Relaxed structures from a DFT study of these cases:
- the reaction C4H9S* → C4H9* + S* at a full inhibitor layer of butanethiol (bound by BuSH → C4H9S* + ½ H2; 6.1 per nm²) on bare W(110)
- the reaction C4H9S* → C4H8 + SH* at a full inhibitor layer of butanethiol (bound by BuSH → C4H9S* + ½ H2; 6.1 per nm²) on bare W(110)

They can include metastable forms and reference structures, such as a clean host or a free molecule. Learned potentials proposed many of the starting structures, and made any amorphous part.

A slab (C32H73S9W84), relaxed in r2SCAN+rVV10 with the first 42 atoms held:
198
Lattice="12.9382 0 0 -5.9863 11.47 0 0 0 30" pbc="T T F"
W 3.862 0.273 6
W 11.586 0.819 6
W 6.373 1.365 6
W 1.159 1.912 6
W 8.883 2.458 6
W 3.669 3.004 6
W -1.545 3.55 6
W 6.179 4.096 6
W 0.965 4.643 6
W 8.69 5.189 6
W 3.476 5.735 6
W -1.738 6.281 6
W 5.986 6.827 6
W 0.772 7.374 6
W 8.497 7.92 6
W 3.283 8.466 6
W -1.931 9.012 6
W 5.793 9.558 6
W 0.579 10.104 6
W -4.635 10.651 6
W 3.09 11.197 6
W 0 0 8.235
W 7.724 0.546 8.235
W 2.51 1.092 8.235
W 10.235 1.639 8.235
W 5.021 2.185 8.235
W -0.193 2.731 8.235
W 7.531 3.277 8.235
W 2.317 3.823 8.235
W 10.042 4.37 8.235
W 4.828 4.916 8.235
W -0.386 5.462 8.235
W 7.338 6.008 8.235
W 2.124 6.554 8.235
W -3.09 7.101 8.235
W 4.635 7.647 8.235
W -0.579 8.193 8.235
W 7.145 8.739 8.235
W 1.931 9.285 8.235
W -3.283 9.832 8.235
W 4.441 10.378 8.235
W -0.772 10.924 8.235
W 3.857 0.277 10.448
W 3.688 2.996 10.437
W -4.621 10.652 10.449
W 11.599 0.812 10.466
W 6.39 1.351 10.472
W 1.159 1.906 10.485
W 8.876 2.46 10.455
W -1.543 3.557 10.497
W 6.166 4.11 10.451
W 0.976 4.641 10.481
W 8.695 5.184 10.455
W 3.474 5.748 10.497
W -1.748 6.292 10.458
W 5.987 6.825 10.483
W 0.75 7.364 10.489
W 8.487 7.919 10.454
W 3.276 8.445 10.47
W -1.924 9.011 10.457
W 5.794 9.558 10.495
W 0.583 10.107 10.472
W 3.099 11.207 10.507
W 2.509 1.107 12.617
W -0.235 2.721 12.635
W 7.528 3.299 12.602
W 10.043 4.366 12.603
W -3.098 7.11 12.617
W 7.165 8.746 12.608
W -3.285 9.826 12.639
W 4.386 10.263 12.638
W -0.789 10.939 12.636
W 7.71 0.554 12.7
W 4.986 2.174 12.653
W 2.321 3.798 12.654
W 4.838 4.875 12.656
W 7.343 5.976 12.668
W 2.131 6.589 12.691
W -0.59 8.213 12.658
W 1.897 9.289 12.658
W 10.265 1.628 12.752
W -0.4 5.49 12.781
W 4.647 7.604 12.805
W 6.956 11.45 12.753
S 11.235 0.17 14.438
S 0.722 4.093 14.424
S 8.817 2.522 14.496
S -1.579 6.832 14.486
S 6.598 7.364 14.533
S 0.737 10.517 14.485
S -4.151 11.118 14.521
S 4.377 3.448 14.643
S 3.383 6.703 14.752
H 8.485 1.708 15.566
H 3.73 0.514 15.736
H 8.518 8.165 15.746
H 6.536 3.627 15.759
H 2.494 8.743 15.757
H 2.332 1.587 15.914
C 2.659 0.544 15.956
H 6.646 0.879 16.028
C 5.532 3.976 16.013
H 5.528 5.069 16.003
C 3.266 8.026 16.049
C 7.45 8.175 15.982
H 4.23 8.542 16.029
H -1.507 8.691 15.979
H 7.11 9.214 15.986
C -1.111 7.676 16.076
H -0.018 7.728 16.088
C 1.059 11.337 16.144
C 11.496 0.808 16.159
H -0.381 1.066 16.176
H 10.916 1.733 16.202
C 1.099 4.593 16.173
H 2.191 4.599 16.207
H 0.747 5.623 16.231
H 2.151 11.376 16.222
H 0.864 2.702 17.171
H -0.591 3.688 17.165
H 7.508 6.428 17.229
H -2.775 6.88 17.173
H -3.358 10.286 17.227
H 5.737 10.415 17.215
H -0.632 10.592 17.245
H 4.093 11.019 17.185
H 5.021 2.331 17.3
C 5.019 3.428 17.33
C 0.501 3.731 17.261
H -1.324 5.907 17.281
C -1.684 6.942 17.273
C 7.111 7.45 17.269
C 0.459 10.634 17.341
C -3.694 11.331 17.258
C 5.138 11.33 17.279
H 6.021 7.349 17.352
C 3.01 7.381 17.402
H 0.808 9.597 17.381
H -4.787 11.287 17.354
H 3.967 3.72 17.453
H 3.622 6.473 17.491
H 1.968 7.045 17.466
H 3.967 0.55 18.423
H 6.854 3.592 18.449
H -4.203 8.237 18.446
C 2.874 0.55 18.489
H 2.579 1.606 18.489
C 5.811 3.919 18.537
H 5.834 5.014 18.524
C 7.643 8.17 18.504
H 4.368 8.607 18.519
H 2.731 9.218 18.497
H 7.285 9.206 18.499
C 11.356 0.548 18.623
H 6.452 0.917 18.587
C 0.89 4.297 18.628
C -1.32 7.623 18.588
C 3.32 8.297 18.579
H -1.702 8.651 18.578
C 0.845 11.36 18.63
H 12.396 0.887 18.667
H 10.745 1.459 18.661
H 1.983 4.355 18.691
H 0.535 5.331 18.696
H -0.229 7.715 18.655
H 1.938 11.45 18.671
H 0.76 2.478 19.806
H -0.739 3.404 19.751
C 0.35 3.49 19.8
H 7.581 6.456 19.835
H -2.937 6.797 19.774
C -1.849 6.883 19.808
C 7.229 7.491 19.803
H 5.675 10.24 19.835
H -3.245 10.306 19.816
H 4.018 10.84 19.85
C 5.066 11.148 19.835
C -3.553 11.356 19.787
H 5.199 2.347 19.91
C 5.218 3.439 19.856
H -1.442 5.871 19.86
H 6.139 7.467 19.899
C 3.053 7.627 19.92
H -0.747 10.585 19.888
C 0.342 10.671 19.892
H -4.642 11.375 19.889
H 4.187 3.786 19.967
H 3.647 6.713 20.021
H 2.001 7.343 20.015
H 0.751 9.661 19.975
H 2.86 0.384 20.66
H 5.787 3.805 20.713
H -1.584 7.398 20.735
H 7.63 8.01 20.676
H 11.256 0.216 20.763
H 0.607 3.958 20.753
H 3.3 8.282 20.758
H 0.63 11.223 20.788
